First-principles data

compound; space group; system; theory; remark; result
fluorite calcium difluoride; -; H interstitial defect complexed with a H interstitial defect (H(i)–H(i)), most favourable atomic arrangement for each defect charge; HSE06; not checked against measurements; "change in formation energy at a hydrostatic volume change of -1.5% (charge 0) 41 meV; change in formation energy at a hydrostatic volume change of +1.5% (charge 0) -40 meV; change in formation energy at -2% biaxial strain in the (001) plane in the most favourable orientation (charge 0) 66 meV; change in formation energy at +2% biaxial strain in the (001) plane in the most favourable orientation (charge 0) -91 meV; change in formation energy at -1% strain under uniaxial stress along [110] in the most favourable orientation (charge 0) 7 meV; change in formation energy at +1% strain under uniaxial stress along [110] in the most favourable orientation (charge 0) -15 meV"
V_O in a-In-Ga-Zn-O (In:Ga:Zn = 4:1:1); -; 174-atom supercell, sample 4; r2SCAN; "a learned potential made the glass; not checked against measurements; the RPA puts such levels lower in energy; corrected for the glass's own relaxation"; transition level below conduction band (+2/0, between each charge's most stable site) -0.84 eV
gas-phase EI fragmentation pathway NCl2Br + e⁻ → NCl2 + Br⁺ + 2e⁻; -; -; B2GP-PLYP-D3(BJ)//ωB97X-D3(BJ); not checked against measurements; thermochemical threshold energy at 0 K 12.67 eV
MgO; Fm-3m; Na on Mg's site, charge -1; r2SCAN; -; displacement of Na from the lattice site 0.00 Å
gaseous SI2; -; -; PBE0-D3(BJ); -; "dipole moment 0.46 D; HOMO energy -6.75 eV; computed HOMO-LUMO gap 3.52 eV; zero-point energy 4.9 kJ/mol; standard entropy at 298 K 319 J/(mol K); harmonic wavenumber of the strongest infrared band 378 cm-1"
elemental ruthenium (Ru); Fm-3m, No. 225; coherent twin boundary with (111) as the twin plane; PBEsol on r2SCAN geometries; not checked against measurements; fault energy -239 mJ/m²
amorphous Ga-Zn mixed oxide with a molar Ga-to-Zn ratio of 1:5; -; "O atom (bonded to 2 Ga and 1 Zn; 2.50 Å from the defect) at interstitial H (charge -1; as a hydroxyl; nearest metals Zn at 2.4 Å, Zn at 2.4 Å, Zn at 2.4 Å, Ga at 2.9 Å and Zn at 2.9 Å)"; r2SCAN; "not checked against measurements; a learned potential made the glass; metals trap two of the electrons, and in HSE06 such forms are almost never as stable as charge +1; without the cell's charged background, about 0.2 eV higher per unit of positive charge; with the core hole its sign may differ"; "initial-state O 1s binding-energy shift (relative to its element's mean in the defect-free film) 0.35 eV; initial-state O 1s binding-energy shift (relative to the same atom without the defect) 0.16 eV"
adsorbate-free InP(001) in the 2×4 mixed-dimer structure; -; neutral N atom on P's site, 2.77 nm² surface cell; RPBE//r2SCAN+rVV10; r2SCAN+rVV10 missed its lab check; "segregation energy from the seventh atomic layer to the third atomic layer (negative if favourable) -0.21 eV; segregation energy from the seventh atomic layer to the fifth atomic layer (negative if favourable) -0.11 eV"
MoO(CH2CHCHCH2)(a) → MoO(a) + CH2CHCHCH2(a) on the molybdenum (110) surface; -; -; rev-vdW-DF2; -; "Mo-C distance in the transition state (breaking bond) 3.02 Å; magnitude of the transition state's imaginary frequency (rigid slab) 141 cm-1; net Bader charge on the adsorbate in the transition state -1.80 e; zero-point correction to the forward barrier -0.02 eV"
Be substituting for Al at the 180° domain wall on (10-10) in wurtzite AlN; -; zigzag inversion domain boundary (IDB*), charge state q = -1, one defect per 93 Å² of wall, planar wall motion; r2SCAN on r2SCAN+rVV10 geometries; "not checked against measurements; uncorrected for its images' field, which can attract the wall"; "barrier for the wall to step through the defect (easier direction) 2.764 eV; barrier for the wall to step through the defect (harder direction) 2.963 eV; highest overall climb for the wall to pass the defect (easier direction) 3.270 eV; highest overall climb for the wall to pass the defect (harder direction) 3.270 eV"
gaseous IF2; -; name: iodine difluoride; binary-encounter-Bethe (BEB) theory on Hartree-Fock orbitals with an ωB97M-V threshold; not checked against measurements; "total electron-impact ionization cross section at 12 eV 0.0484 Å²; total electron-impact ionization cross section at 15 eV 0.422 Å²; total electron-impact ionization cross section at 20 eV 1.37 Å²; total electron-impact ionization cross section at 30 eV 3.23 Å²; total electron-impact ionization cross section at 50 eV 5.05 Å²; total electron-impact ionization cross section at 70 eV 5.69 Å²"
a 4-layer stack of BN in Ab Bc Cb Ba stacking; -; sites lettered from the bottom, anions in capitals; LDA; not checked against measurements; "lattice constant (fixed at the lone layer's) 2.489 Å; electrostatic potential step (vacuum above minus below) 301.6 mV; out-of-plane 2D polarization (positive upward) 2.670 pC/m"